Computed values

formula  symmetry  method  remark  result
AgBGeO4  #82  mTASK  doubtful  directional harmonic mean hole mass ⟨1/mh*⟩⁻¹ 2.204 mₑ
Ca4PAsI2  #10  N12  -  directional harmonic mean hole mass ⟨1/mh*⟩⁻¹ 0.628 mₑ
Sr2AsBr  #166  DFT (PBEsol)  -  directional harmonic mean hole mass ⟨1/mh*⟩⁻¹ 0.543 mₑ; G_Hill 18.71 GPa; Young's modulus E in the Hill approximation 46.60 GPa; elastic stiffness constant C11 62.48 GPa; elastic stiffness constant C12 18.79 GPa
Sr2Sn4TeS5  C2  r2SCAN meta-GGA  -  directional harmonic mean hole mass ⟨1/mh*⟩⁻¹ 0.216 mₑ; maximum zone-centre vibrational frequency of the computational cell 225.6 1/cm
Sr2SiO4  #70  r²SCAN+D3(BJ)-ATM  doubtful  directional harmonic mean hole mass ⟨1/mh*⟩⁻¹ 2.173 mₑ
Y2ScCuAg2O6  #5  r2SCAN meta-GGA  doubtful  directional harmonic mean hole mass ⟨1/mh*⟩⁻¹ 3.417 mₑ
MgSc2HfO6  #146  vdW-DF-C09  doubtful  directional harmonic mean hole mass ⟨1/mh*⟩⁻¹ 2.628 mₑ
Rb2AuCuSe2  C2/m  DFT (PBEsol)  -  directional harmonic mean hole mass ⟨1/mh*⟩⁻¹ 0.381 mₑ; G_Hill 6.87 GPa; Young's modulus E in the Hill approximation 18.11 GPa; Poisson's ratio νH in the Hill approximation 0.318; longitudinal wave velocity of the polycrystalline aggregate 2.297 km s⁻¹